Simulation summary

[rev-vdW-DF2] reaction Al(Me-amd)I* → AlI* + Me-amd* on Al-terminated θ-CuAl2(001), Me-amd: N,N'-dimethylacetamidinate (remark: this method missed its lab check): energy barrier for the surface reaction from the adsorbed initial state = 0.47 eV
[RPBE//rev-vdW-DF2] OH(a) → H(a) + O(a) dissociation step on the Ni/Si-terminated NiSi(111) facet: energy barrier for the surface reaction from the adsorbed initial state = 1.12 eV
[optB88-vdW//rev-vdW-DF2] elementary step CCHCHCH(C)O* + * → CHCHC* + CCHO* on Ir(211) (remark: the same calculation in rev-vdW-DF2 missed its lab check): energy barrier for the surface reaction from the adsorbed initial state = 0.65 eV
[r²SCAN+rVV10//rev-vdW-DF2] splitting of adsorbed CH3NH into adsorbed CH3N and one hydrogen adatom on the silicon-terminated (210) face of TiSi (axis lengths b < c < a) (remark: the same calculation in rev-vdW-DF2 missed its lab check): energy barrier for the surface reaction from the adsorbed initial state = 0.86 eV
[optB88-vdW//rev-vdW-DF2] the reaction MoBr3* → MoBr2* + Br* on Mo(111) (remark: the same calculation in rev-vdW-DF2 missed its lab check; the saddle is mainly another motion than the bond's breaking): energy barrier for the surface reaction from the adsorbed initial state = 0.08 eV
[RPBE//rev-vdW-DF2] reaction Al(N(CH3)2)2* → Al(N(CH3)2)* + N(CH3)2* on Al-terminated RuAl(100): energy barrier for the surface reaction from the adsorbed initial state = 0.98 eV
[RPBE//rev-vdW-DF2] RuO2(ads) → RuO(ads) + O(ads) on the Ru(10-15) surface: energy barrier for the surface reaction from the adsorbed initial state = 0.41 eV, transition-state energy relative to the gas-phase reactant = -4.76 eV
[rev-vdW-DF2] elementary step TiI4* → TiI3* + I* at the Si/Ti-terminated (0001) surface of Ti5Si3 (remark: this method missed its lab check; the program warned about an electronic state; the barrier may be far too high, as the path may not begin at the reactant's lowest pose; it probably has a faster way to split): energy barrier for the surface reaction from the adsorbed initial state = 0.79 eV, transition-state energy relative to the gas-phase reactant = -2.85 eV
[RPBE//rev-vdW-DF2] dissociation of Al(CH3CH(CH2)CH3)3Br* into Al(CH3CH(CH2)CH3)2Br* and CH3CH(CH2)CH3* on Al-terminated Al3Ta(110) (remark: only an estimate, as no saddle converged): energy barrier for the surface reaction from the adsorbed initial state = 0.52 eV
[r²SCAN+rVV10//rev-vdW-DF2] elementary step CH2OH* → CHOH* + H* on the Ni-terminated (100) surface of δ-Ni2Si (axes b < a < c) (remark: the same calculation in rev-vdW-DF2 missed its lab check): energy barrier for the surface reaction from the adsorbed initial state = 0.62 eV
[optB88-vdW//rev-vdW-DF2] bond scission in CH3NH2* yielding CH2NH2* + H* on hexagonal MoSi2(10-11) terminated by Si atoms (remark: the same calculation in rev-vdW-DF2 missed its lab check): energy barrier for the surface reaction from the adsorbed initial state = 1.58 eV, transition-state energy relative to the gas-phase reactant = 0.31 eV
[rev-vdW-DF2] the reaction CH3NH* → CH3* + NH* on Si-terminated IrSi(011) (axes b < a < c) (remark: this method missed its lab check): energy barrier for the surface reaction from the adsorbed initial state = 2.68 eV